harmonic transition-state theory on optB88-vdW//rev-vdW-DF2 predicts that the reaction Ru(EtCp)2* → Ru(cyclo[C(CHCH3)CHCHCHCH])(EtCp)* + H* on Ru(0001) precovered with 10.1 H per nm² (periodic surface cell of 1.59 square nanometres) (remark: the same calculation in rev-vdW-DF2 missed its lab check on clean surfaces' barriers; the search may have missed a lower arrangement of the layer; may be too fast, as any rise to the separated fragments isn't counted) has a log10 k_f(200 °C) in s⁻¹ of 7.5, a log10 k_f(300 °C) in s⁻¹ of 8.5 and a log10 k_f(400 °C) in s⁻¹ of 9.2. harmonic transition-state theory on optB88-vdW//rev-vdW-DF2 gives the elementary step N2H4* → NH2NH* + H* on Cl-covered Mo(110) with 8.9 preadsorbed Cl atoms per nm² (periodic surface cell of 1.12 square nanometres) (remark: the same calculation in rev-vdW-DF2 missed its lab check on clean surfaces' barriers; the layer rearranges into a higher form than its reference, and a lower one may exist; the barrier may be too high, as the path starts above the reactants' lowest state) a log10 k_f(200 °C) in s⁻¹ of 2.7, a log10 k_f(300 °C) in s⁻¹ of 4.5, a log10 k_f(400 °C) in s⁻¹ of 5.9 and a log10 k_b (s⁻¹ per site, unit coverages) at 300 °C of 0.1. harmonic transition-state theory on RPBE//rev-vdW-DF2 gives the reaction Rh(cod)(Cp)* → Rh(Cp)* + cod* on Rh(111) precovered with 5.1 O per nm² (1.57 nm² cell, cod: 1,5-cyclooctadiene) (remark: DFT didn't follow the whole path; may be too fast, as any rise to the separated fragments isn't counted; the reactant is unbound in this method, so this means little) a log10 k_f(200 °C) in s⁻¹ of -7.3, a log10 k_f(300 °C) in s⁻¹ of -3.9 and a log10 k_f(400 °C) in s⁻¹ of -1.4.